DFT results

GeSi [P6_3/mmc] / DFT-PBEsol / v_L (polycrystal): 5.036 km/s / transverse acoustic velocity v_T in polycrystalline form: 2.475 km/s / Debye temperature from elastic constants: 318.0 K
arsenic triselenide (As2Se3), sheet, at the lattice parameters of As2S3 / DFT-PBEsol / calculated minimum direct band gap: 1.420 eV